{"formula": "cesium holmium sulfide (CsHoS2)", "sg": "P63/mmc, hexagonal", "xc": "r2SCAN+rVV10", "remark": "4f moments left out", "net magnetic moment μ [μ_B/atom]": 0.00}
{"formula": "AgHg2Te2I", "sg": "Cm, monoclinic", "xc": "r²SCAN", "net magnetic moment μ [μ_B/atom]": 0.00}
{"formula": "TlScTe2", "sg": "I4/mcm", "xc": "r2SCAN+rVV10", "net magnetic moment μ [μ_B/atom]": 0.00}
{"formula": "lithium rhodium silicide (LiRhSi4)", "sg": "I4/mcm, tetragonal", "xc": "r²SCAN", "net magnetic moment μ [μ_B/atom]": 0.00}
{"formula": "Ti4WSb", "sg": "Cmmm", "xc": "r²SCAN", "net magnetic moment μ [μ_B/atom]": 0.00}
{"formula": "copper zirconium tantalum sulfide (CuZrTaS5)", "sg": "Cmc21, orthorhombic", "xc": "r2SCAN+rVV10", "net magnetic moment μ [μ_B/atom]": 0.00}
{"formula": "rubidium barium iridium hydride (RbBaIrH6)", "sg": "P63mc, hexagonal", "xc": "r²SCAN", "net magnetic moment μ [μ_B/atom]": 0.00}
{"formula": "CuPSe", "sg": "Cmc21, orthorhombic", "xc": "r²SCAN", "net magnetic moment μ [μ_B/atom]": 0.00}